Simulation summary

Task: estimate the DFT (r2SCAN) result for wurtzite CdS (P6₃mc) with an I-for-S substitution of 6.25%, 1.2×10²¹ per cm³ (periodic dopants (q = 0), undoped r2SCAN+rVV10 cell) (remark: not checked against measurements).
Answer: difference in Fermi level depth in the conduction band (with SOC minus without, undoped host, rigid bands, equal electron count) -0.002 eV

Task: estimate the DFT (r2SCAN) result for an O atom (bonded to 2 In and 1 Ga; 3.11 Å from the defect) at an O vacancy with one H 2.4 Å away (charge -1; as H on metal; the missing O was bonded to 1 Ga and 2 Zn; the metals nearest to the vacant site are Zn at 1.5 Å, Ga at 1.6 Å, Zn at 1.6 Å, Zn at 3.5 Å and Ga at 3.6 Å) in InGaZnO4 (amorphous, low density, 5.24 g/cm³) (remark: not checked against measurements; a learned potential made the glass; metals trap two of the electrons, and in HSE06 such forms are almost never as stable as charge +1; without the cell's charged background, about 0.2 eV higher per unit of positive charge; with the core hole its sign may differ).
Answer: initial-state chemical shift of the O 1s binding energy from its mean in the defect-free film -0.65 eV and initial-state contribution to the O 1s binding energy shift, referenced to the same atom with no defect present -0.03 eV